Simulation summary

| formula | space group | case | method | density of states within about 0.4 eV of the Fermi energy [states/eV per atom] |
|---|---|---|---|---|
| rhombohedral Ta2Ti3C5 | R-3m | Ge dopant on a C site (next to 6 Ti), 1 out of 20 | r²SCAN+SOC | 0.271 |